First-principles data

CuScO2(11-20)/Si(110) junction; r2SCAN+rVV10; W_sep: 1.74 J m⁻²; minimum atom–atom distance between film and substrate: 1.70 Å; interfacial dipole: -1.87 eV
LaRh(111)/YVO4(110) junction; r2SCAN+rVV10 (remark: this method failed a lab check: work of separation); W_sep: 1.04 J m⁻²